First-principles data

Formula & System & Method & Effective coordination number of N & Mean bond length around N [Å] \\
\hline
wurtzite GaN alloyed with Zn and Ti at 25% and 25% of the cation sites, respectively & stress-free, one quasi-random Ga24Zn12Ti12N48 cell & r2SCAN+rVV10 & 3.9 & 1.955 \\
layered hexagonal (held flat) Al0.75Sc0.25N with La on 16.7% of the cation sites & clamped to the wurtzite phase's (0001) plane at 0% biaxial strain, one quasi-random Al28Sc12La8N48 cell & r2SCAN+rVV10 & 3.1 & 1.921 \\
layered hexagonal GaN alloyed with Mg and Zr (16.7% and 16.7% of the cation sublattice, respectively), flat layers imposed & stress-free, one quasi-random Ga32Mg8Zr8N48 cell & r2SCAN+rVV10 & 4.0 & 2.021 \\
wurtzite Al0.67Sc0.33N doped with 8.33% B on the cation sites & (0001) film at -1% biaxial strain, one quasi-random Al28Sc16B4N48 cell & r2SCAN+rVV10 & 3.1 & 1.836 \\
layered hexagonal phase of Al0.67Sc0.33N with a lanthanum cation fraction of 16.7%, constrained to stay flat & clamped to the wurtzite phase's (0001) plane at -2% biaxial strain, one quasi-random Al24Sc16La8N48 cell & r2SCAN+rVV10 & 3.0 & 1.925 \\
NaCl-type Al0.75Sc0.25N with B substituting 8.33% of the cations & stress-free, one quasi-random Al32Sc12B4N48 cell & r2SCAN+rVV10 & 4.4 & 1.923 \\
rs-AlN with 4.17 cation% Li and 8.33 cation% Ti & stress-free, one quasi-random Al42Ti4Li2N48 cell & r2SCAN+rVV10 & 5.9 & 2.026 \\
rs-GaN with 16.7 cation% Mg and 16.7 cation% Ti & stress-free, one quasi-random Ga32Mg8Ti8N48 cell & r2SCAN+rVV10 & 5.9 & 2.111 \\
NaCl-type Ga0.75Sc0.25N with In substituting 8.33% of the cations & stress-free, one quasi-random Ga32Sc12In4N48 cell & r2SCAN+rVV10 & 5.9 & 2.156 \\
rock salt Al0.67Sc0.33N with Mg on 6.25% of the cation sites and compensating vacancies on 2.08% of the N sites & stress-free, one quasi-random Al29Sc16Mg3N47 cell & r2SCAN+rVV10 & 5.7 & 2.097 \\
Ga-doped zinc-blende Al0.75Sc0.25N (16.7% of cations replaced) & stress-free, one quasi-random Al28Sc12Ga8N48 cell & r2SCAN+rVV10 & 3.9 & 1.943 \\
wurtzite AlN with Zn on 16.7% of the cation sites and Ti on 16.7% of the cation sites & (0001) film at +3% biaxial strain, one quasi-random Al32Zn8Ti8N48 cell & r2SCAN+rVV10 & 3.9 & 1.935 \\
wurtzite GaN alloyed with Ca and Hf at 8.33% and 8.33% of the cation sites, respectively & (0001) film at 0% biaxial strain, one quasi-random Ga40Ca4Hf4N48 cell & r2SCAN+rVV10 & 3.8 & 1.968 \\
w-Al0.75Sc0.25N with 12.5% Zr and 4.17% compensating vacancies on the cation sublattice & stress-free, one quasi-random Al28Sc12Zr6N48 cell & r2SCAN+rVV10 & 3.6 & 1.958 \\
wurtzite GaN alloyed with Zn and Nb at 25% and 12.5% of the cation sites, respectively & stress-free, one quasi-random Ga30Zn12Nb6N48 cell & r2SCAN+rVV10 & 3.9 & 1.966 \\
layered hexagonal phase of Al0.75Sc0.25N with a lanthanum cation fraction of 8.33%, constrained to stay flat & clamped to the wurtzite phase's (0001) plane at +3% biaxial strain, one quasi-random Al32Sc12La4N48 cell & r2SCAN+rVV10 & 3.7 & 1.963 \\